First-principles data

We ran DFT-r2SCAN on an O atom (bonded to 2 Ga and 1 Zn; to 1 In, 1 Ga and 1 Zn without the defect; 2.57 Å from the defect) at an O vacancy holding one H (charge -1; as H on metal; the missing O was bonded to 2 In, 1 Ga and 1 Zn; nearest metals Zn at 1.8 Å, In at 1.8 Å, Ga at 1.9 Å, In at 2.7 Å and Ga at 3.3 Å) in amorphous InGaZnO4 cooled from the melt at 270 K/ps (remark: not checked against measurements; a learned potential made the glass; it may ionize in a larger cell; metals trap two of the electrons, and in HSE06 such forms are almost never as stable as charge +1; includes a lasting rearrangement of the glass; without the cell's charged background, about 0.2 eV higher per unit of positive charge; with the core hole its sign may differ) and found that its O 1s binding energy shift in the initial-state approximation, relative to the O mean in the pristine film is -0.03 eV and its defect-induced initial-state shift in the O 1s binding energy of the same atom is 0.53 eV.